{"formula": "adsorbate-free W(110) against non-crystalline Si₃N₄ with 4.3 NH₂ and 4.3 NH per square nanometre", "case": "initial uptake of dichlorobis(cyclopentadienyl)hafnium after the inhibitor bis(dimethylamino)dimethylsilane (100 Pa; a full layer wherever it stays), precursor partial pressure 10 Pa", "xc": "transition-state theory on r2SCAN+rVV10 (no better than guessing on published processes)", "remark": "this method missed its lab check on sticking probabilities; first steps on ideal surfaces, not a film's selectivity; one patch of a glass that a learned potential made; the reference surface relaxed to a lower form; the slab has a lower form; this approach missed its lab check on selectivity; uptake on W(110) may be too high", "log10 of the relative uptake rate on W(110) versus Si₃N₄ at 150 °C": -8.1, "log10 of the relative uptake rate on W(110) versus Si₃N₄ at 250 °C": -7.1, "log10 of the relative uptake rate on W(110) versus Si₃N₄ at 350 °C": -6.1}